silica in No. 152, α-quartz type, under purely uniaxial tensile stress along [2-1-13]
functional: RPBE
remark: the same calculation in r2SCAN missed its lab check; the indices depend on the axes' setting, which may be turned 180° about c from the usual one; the crystal gives way abruptly
ideal tensile strength (first maximum of the true stress): 42.7 GPa